First-principles data

* ZrGe (Cmcm, #63), +3% biaxial strain in the (001) plane: DFT (r2SCAN) (remark: without LO-TO splitting) ω_max(Γ) 241 cm⁻¹
* Mn2FeGe (F-43m, #216): PET-OMat-S (machine-learned potential) (remark: without LO-TO splitting) ω_max(Γ) 259 cm⁻¹
* HfGa2Al3 (P-4m2, #115): hybrid DFT (HSE06) (remark: without LO-TO splitting) ω_max(Γ) 337 cm⁻¹
* Ca3Pt2Au (P4/mmm): DFT (PBEsol) (remark: without LO-TO splitting) ω_max(Γ) 257 cm⁻¹
* LaRhP (I4_1md, #109): hybrid DFT (HSE06) (remark: without LO-TO splitting) ω_max(Γ) 322 cm⁻¹
* Hf2ZrAl3 (Cmmm, #65): DFT (PBEsol) (remark: without LO-TO splitting) ω_max(Γ) 302 cm⁻¹
* Pd2CuSn2 (P-3m1, #164), on the lattice of Pd2AgSn2: DFT (PBEsol) (remark: without LO-TO splitting) ω_max(Γ) 184 cm⁻¹
* IrCu (Pm-3m): DFT (PBEsol) (remark: without LO-TO splitting) ω_max(Γ) 252 cm⁻¹
* ScSeH (P-6m2): DFT (LDA) (remark: without LO-TO splitting) ω_max(Γ) 1092 cm⁻¹
* TlYTe2 (R3m), on the lattice of TlBiTe2: hybrid DFT (HSE06) (remark: without LO-TO splitting) ω_max(Γ) 170 cm⁻¹
* Sc2S3 (C2/m, #12): DFT (PBEsol) (remark: without LO-TO splitting) ω_max(Γ) 352 cm⁻¹
* Sc4SSe3Te2 (R3m, #160), on the lattice of In4SSe3Te2: r²SCAN+D3(BJ) (remark: without LO-TO splitting) ω_max(Γ) 293 cm⁻¹
* RbLiSnCl6 (P312, #149), at 4 GPa: DFT (r2SCAN) (remark: without LO-TO splitting) ω_max(Γ) 351 cm⁻¹
* Sr4ZnIn (P4/mmm, #123): PET-MAD-S 1.6 (machine-learned potential) (remark: without LO-TO splitting) ω_max(Γ) 109 cm⁻¹
* Mn2Fe2HfZrSi4 (C222, #21), +3.6% shear strain between [010] and [001]: DFT (PBEsol) (remark: without LO-TO splitting) ω_max(Γ) 514 cm⁻¹
* SrCaFe4Ge4 (Cmmm): DFT (PBEsol) (remark: without LO-TO splitting) ω_max(Γ) 296 cm⁻¹
* Li2AlIrO4 (P2/m, #10): DFT (r2SCAN) (remark: without LO-TO splitting) ω_max(Γ) 623 cm⁻¹
* Nb2MoRu4Ir (P4/mmm, #123): MACE-MPA-0 (machine-learned potential) (remark: without LO-TO splitting) ω_max(Γ) 195 cm⁻¹
* Ga3AlP2Sb2 (P3m1, #156), -2% uniaxial strain along [11-20]: DFT (PBEsol) (remark: without LO-TO splitting) ω_max(Γ) 419 cm⁻¹
* La3LuO6 (P3m1, #156), +2.4% uniaxial strain along [0001]: DFT (PBEsol) (remark: without LO-TO splitting) ω_max(Γ) 534 cm⁻¹
* Ca2Au2AsP (P3m1, #156), +3.6% shear strain between [0001] and [11-20]: SG4 (remark: without LO-TO splitting) ω_max(Γ) 228 cm⁻¹
* KLi2Sb (R-3m): DFT (PBEsol) (remark: without LO-TO splitting) ω_max(Γ) 383 cm⁻¹
* Sr2ThLi2S5 (C2/m): hybrid DFT (HSE06) (remark: without LO-TO splitting) ω_max(Γ) 396 cm⁻¹
* Ba2SrV2O8 (R-3m, #166): DFT (r2SCAN) (remark: without LO-TO splitting) ω_max(Γ) 903 cm⁻¹